Crystal & Symmetry & System & Theory & Remark & Result \\
\hline
β-Si3N4 & P63/m & Ge on Si's site next to a vacancy of N, on the N site with 3 Si neighbours at a mean 1.73 Å, net spin 0 μB at charge +3 and 1 μB at charge +2 & DD-r²SCAN & one charge is never the lowest (negative U); such values missed their lab check & vertical emission energy if radiative (electron capture at charge +3) 3.61 eV; vertical photoionization energy (hole release from charge +3) 3.34 eV \\
vapor-phase elimination of atomic I from InBrI to give InBr & - & - & CCSD(T)//ωB97X-D3(BJ) & not checked against measurements & bond dissociation energy at 0 K 0.79 eV \\
α-quartz silicon dioxide & - & substitutional magnesium impurity at the silicon site neighboring a substitutional nitrogen impurity at the oxygen site, charge +1, C1 symmetry, local vibrational mode: the only one, mainly a stretch of O-N & PBEsol at r²SCAN's lattice & its lab check passed, but had no case like this & harmonic wavenumber 1374 cm-1 \\
Ru(0001), with a quarter layer of O in hcp hollows (2×2) & - & surface Ru atom (bonded to O and 9 Ru, and to F of the adsorbate; 1.1 Å below the adsorbate-free surface's top heavy atom; one of 2 alike) beside reacted hexafluorobutadiene (split into F (on Ru) and C4F5 (on O and Ru)), coverage 0.99 per nm² & r²SCAN on r²SCAN+rVV10 geometries & other products may be lower & Bader charge of Ru (ground state) 0.43 e; Bader charge of Ru (with the core hole, counting its charge) 0.10 e \\
a-InGaZnO$_4$ cooled at a rate of 3 × 10¹² K/s & - & O atom (bonded to 2 In and 2 Zn at 1.96 to 2.33 Å), defect-free, melt-quenched sample 3 & HSE06 on r²SCAN geometries & such values missed their lab check; a learned potential made the glass; the sign means little, as η is near 1 & quadrupole coupling C_Q of ¹⁷O -2.40 MHz \\
aqueous [Cu(CN)2(H2O)2]⁻ & - & roughly seesaw, singlet, ligand bound by 2 C; ligand, in any protonation state: cyanide & B3LYP-D4/C-PCM with no outer waters & - & bond length from Cu to the ligand's C 1.920 Å; bond length from Cu to water 2.491 Å \\
hydrogen-free a-SiOC containing 9 at.% carbon (Si$_{42}$C$_{10}$O$_{64}$ cell) & - & one Ar atom, at the migration bottleneck of one glass model, inside a ring with 6 Si, 1 C and 5 O members, centred 1.79 Å from the nearest atom before gas insertion, tightest contact 2.44 Å from guest Ar to host O & r²SCAN+rVV10 & not checked against measurements; the glass is a bond-switching model & barrier to permeation (highest point of the easiest path through the glass, relative to the free gas) 3.07 eV; barrier to diffusion (highest point of the easiest path through the glass, relative to the lowest site) 3.36 eV; zero-point correction to the barrier to permeation 0.04 eV \\
an isolated pair of neutral Zr and I atoms & - & lowest electronic state found & scalar-relativistic r²SCAN & - & highest occupied orbital energy (2.4 Å apart) -3.45 eV \\
a free-standing (100) film of 5 cation layers cut from tetragonal (P42/nmc) ZrO2 & - & indexed on a 3.6 × 3.6 × 5.2 Å cell, bare & r²SCAN+rVV10 & not checked against measurements; the k-mesh can miss a band edge & ionisation energy (mean of both faces) 5.45 eV; electron affinity (mean of both faces) 1.86 eV; calculated band gap (counting any surface states) 3.59 eV \\
a-HfO$_2$ (6.7 OH/nm²) & - & dimethylbis(methylcyclopentadienyl)hafnium adsorbed on a full inhibitor layer of bis(dimethylamino)dimethylsilane (bound by SiMe2(NMe2)2 + H* → SiC4H12N* + C2H7N; 1.7 per nm²), less one molecule per cell,, surface cell area 1.19 nm², p = 10 Pa & transition-state theory on ωB97M-V//r²SCAN+rVV10 & not checked against measurements; one patch of a glass that a learned potential made; with estimated vibrations & log10 of the equilibrium fractional coverage by the intact molecule, ignoring reactions (250 °C) -1.5 \\
two-atom system of uncharged Ar and Fe in free space & - & energetically lowest electronic state obtained & scalar-relativistic r²SCAN & - & energy of the next electron configuration found above the lowest (2.6 Å apart) 0.13 eV; energy of the next electron configuration found above the lowest (2.8 Å apart) 0.13 eV; energy of the next electron configuration found above the lowest (3 Å apart) 0.11 eV \\
bare Rh(111) & - & surface Rh atom (bonded to 9 Rh, and to Cl of the adsorbate; level with the adsorbate-free surface's top heavy atom; one of 3 alike) beside reacted SiMe3Cl (split into C2H6Si (on Rh), CH3 (on Rh) and Cl (on Rh)), coverage 1.01 per nm² & r²SCAN ΔSCF on r²SCAN+rVV10 geometries & its lab check passed, but had no case like this; other products may be lower & core-level Rh 3d5/2 binding energy (from the Fermi level, calibrated to one measured line) 306.86 eV; core-level Rh 3d5/2 binding-energy shift (relative to the substrate's own line) -0.36 eV; initial-state part of the Rh 3d5/2 shift (relative to the substrate's own line) -0.41 eV; final-state (screening) part of the Rh 3d5/2 shift (relative to the substrate's own line) 0.05 eV \\